Calculated properties

formula & symmetry & theory & result \\
\hline
CrGeOS & Cm & r2SCAN meta-GGA & average Cr Bader charge 1.33 e; average Ge Bader charge 0.95 e; average O Bader charge -1.30 e; average S Bader charge -0.98 e \\
Cu5Sn & Cmmm & r2SCAN meta-GGA & average Cu Bader charge -0.05 e; average Sn Bader charge 0.27 e \\
In2CaF8 & C2/m & r2SCAN meta-GGA & average Ca Bader charge 1.71 e; average In Bader charge 2.21 e; average F Bader charge -0.77 e \\
Ga6NiBa & P4/mmm & r2SCAN meta-GGA & average Ba Bader charge 1.15 e; average Ni Bader charge -0.54 e; average Ga Bader charge -0.10 e \\
SnMn2F6 & C2/m & r2SCAN+U & average Mn Bader charge 1.65 e; average Sn Bader charge 1.69 e; average F Bader charge -0.83 e \\
MgCl2·2H2O & C2/m & r2SCAN+rVV10 & average Mg Bader charge 1.76 e; average O Bader charge -1.30 e; average H Bader charge 0.63 e; average Cl Bader charge -0.83 e \\
NaCsGeF6 & Pbcm & r2SCAN meta-GGA & average Cs Bader charge 0.95 e; average Na Bader charge 0.92 e; average Ge Bader charge 2.80 e; average F Bader charge -0.78 e \\
Ga2PdNiSr & I-4m2 & r2SCAN meta-GGA & average Sr Bader charge 1.40 e; average Ni Bader charge -0.42 e; average Pd Bader charge -0.82 e; average Ga Bader charge -0.08 e \\
In2MnBiS6 & P-1 & r2SCAN meta-GGA & average Bi Bader charge 1.41 e; average Mn Bader charge 1.38 e; average In Bader charge 1.35 e; average S Bader charge -0.92 e \\
AlMgNaH6 & P4_2nm & r2SCAN meta-GGA & average Na Bader charge 0.84 e; average Mg Bader charge 1.68 e; average Al Bader charge 2.37 e; average H Bader charge -0.81 e \\
PuPb2Cl8 & C2/m & r2SCAN+rVV10 & average Pb Bader charge 1.38 e; average Pu Bader charge 2.26 e; average Cl Bader charge -0.63 e \\
Cu3Pt4Mg2 & C2/m & r2SCAN meta-GGA & average Mg Bader charge 1.63 e; average Pt Bader charge -0.91 e; average Cu Bader charge 0.13 e \\
Rh4GaLiO8 & F-43m & r2SCAN meta-GGA & average Li Bader charge 0.90 e; average Ga Bader charge 1.91 e; average Rh Bader charge 1.36 e; average O Bader charge -1.03 e \\
UAuRbSe3 & Cmcm & r2SCAN+rVV10 & average Rb Bader charge 0.81 e; average Au Bader charge -0.19 e; average U Bader charge 1.96 e; average Se Bader charge -0.86 e \\
C26H22Br2N2O4 & P-1 & r2SCAN+rVV10 & average C Bader charge 0.20 e; average H Bader charge 0.13 e; average O Bader charge -1.24 e; average N Bader charge -1.35 e; average Br Bader charge -0.09 e \\
Cu2SrBaO4 & Amm2 & r2SCAN+U & average Ba Bader charge 1.51 e; average Sr Bader charge 1.59 e; average Cu Bader charge 1.02 e; average O Bader charge -1.29 e \\